Calculations on a (001) slab of Ba4PdAu (C2/c, no. 15) (t_film = 9.5 Å) with PBEsol yield a work function of 2.41 eV.
Calculations on a (10-11) slab of Pt2Ag (P-3m1, no. 164) (t_film = 13.6 Å) with optB86b-vdW yield a density of states within about 0.2 eV of the Fermi level of 1.061 states/eV per atom.
Calculations on a neutral Rh vacancy in MgRh2Si (Fm-3m) (32-atom cell, from the pure elements) with PET-MAD-S 1.6 (machine-learned potential) yield a formation energy of 1.27 eV.
With MS0, we obtain for hexagonal YInO3 (P6_3cm, no. 185) (remark: doubtful: it includes the strain energy of another functional's geometry) a formation energy of -2.79 eV per atom.